DFT results

transition-state theory on optB88-vdW//r²SCAN+rVV10 (no better than guessing on published processes) run on pristine Ru(0001) compared to a-HfO2 with a surface OH density of 6.7 per nm², initial uptake of HfCl4 after the inhibitor thiophene (100 Pa; a layer with a one-molecule gap in each cell wherever it stays), precursor partial pressure 10 Pa (remark: r2SCAN+rVV10 missed its lab check on sticking probabilities; first steps on ideal surfaces, not a film's selectivity; one patch of a glass that a learned potential made; this approach missed its lab check on selectivity; uptake on HfO2 may be too high; uptake on Ru(0001) may be too high) finished: base-10 logarithm of the uptake rate on Ru(0001) relative to HfO2 at 150 °C = 0.0, base-10 logarithm of the uptake rate on Ru(0001) relative to HfO2 at 250 °C = 0.0